crystal; space group; case; method; remark; result
CsNaF2; P4/mmm, No. 123; -; PBEsol; -; volume 21.7 Å³ per atom
NaLi2H3; P-3m1, No. 164; -; PBE; -; volume 10.0 Å³ per atom
NiS; R-3m, No. 166; -; PBE; -; magnetic moment 0.00 μB per atom
AgTaP2; R-3m, No. 166; at 5 GPa; PBEsol; doubtful: the k-mesh, or the interpolation on it, may be too coarse; density of states within about 0.2 eV of the Fermi level 0.344 states/eV per atom
AgAlTe2; R-3m; -; PET-MAD-S 1.6 (machine-learned potential); -; bulk modulus 58 GPa
GaBP2; P3m1, No. 156; -; MS2; doubtful: it includes the strain energy of another functional's geometry; formation energy -0.19 eV per atom
NbWReS6; -; free-standing 2D crystal; PBE; -; "lattice constant a 3.207 Å; lattice constant b 16.65 Å; mean distance to the nearest neighbour 2.412 Å; height between the outermost atoms 3.210 Å; shortest distance from Nb to its first shell of neighbours 2.458 Å; longest distance from Nb to its first shell of neighbours 2.463 Å"
HgPbSeTe; R3m, No. 160; -; PET-MAD-S 1.6 (machine-learned potential); -; formation energy -0.31 eV per atom
BaSnSbCl; Amm2; on the lattice of PbSnSbCl; AM05; -; "density of states within about 0.2 eV of the Fermi level 0.273 states/eV per atom; mean Fermi velocity 7.166 10⁵ m/s"
Mg5ZnSe6; Cmmm, No. 65; -; r²SCAN; doubtful; electron effective mass 0.27 electron masses
Pb2HgSn2Te5; P4mm, No. 99; at 2 GPa; r2SCAN+rVV10; -; calculated band gap 0.00 eV
B6P; R-3m, No. 166; +0.5% uniaxial strain along [0001]; PBE; -; calculated smallest direct gap 2.522 eV
PtSSe; C2/m, No. 12; -0.5% uniaxial strain along [001]; PBE+D3(BJ); -; "lattice constant a 11.56 Å; lattice constant b 3.672 Å; lattice constant c 6.313 Å; density 9.016 g/cm³; mean distance to the nearest neighbour 2.432 Å; shortest distance from S to its first shell of neighbours 2.385 Å"
Li2TiWF12; R-3m, No. 166; -3% biaxial strain in the (0001) plane; LDA; doubtful; electron effective mass 5.90 electron masses
MgSn2O3; P3m1, No. 156; -; PBE; -; formation energy -1.46 eV per atom
Pb2SeS; -; free-standing 2D crystal; PET-OMat-S (machine-learned potential); -; formation energy -0.50 eV per atom